DFT results

γ-Si3N4 (Fd-3m, no. 227), neutral missing silicon atom (V_Si) (4-fold site), silicon-rich, 28 atoms/cell / PBE / E_form: 9.14 eV
TaWC2 (Pmm2, no. 25), neutral missing carbon atom (V_C) (next to 4 Ta and 2 W), 32 atoms per supercell, pure elements as reference / PBE / E_form: 1.18 eV
ThHf2O6 (P-31m, no. 162), neutral hafnium self-interstitial (Hf_i), 27 atoms per supercell, pure elements as reference / PBEsol / E_form: 3.46 eV
PtCuAl4 (R-3m, no. 166), neutral interstitial carbon (C_i), 24 atoms per supercell, pure elements as reference / r²SCAN / E_form: 2.40 eV
La2NCl3 (Ibam, no. 72), neutral chlorine antisite on the nitrogen site (Cl_N), 24 atoms per supercell, pure elements as reference / PBEsol / E_form: 2.23 eV
Sc5In2N7 (C2/m, no. 12), neutral missing scandium atom (V_Sc) (site 2 of 3), 42 atoms per supercell, pure elements as reference / r²SCAN (remark: doubtful) / E_form: 9.87 eV
Cd3BeS2Se2 (Cmm2), neutral F interstitial, 32-atom cell, from the pure elements / r2SCAN+D3(BJ)-ATM / E_form: -1.95 eV
Al3PAs2 (C222, no. 21), neutral interstitial lithium (Li_i), 24 atoms per supercell, pure elements as reference / r²SCAN (remark: doubtful: it includes the strain energy of another functional's geometry) / E_form: 0.46 eV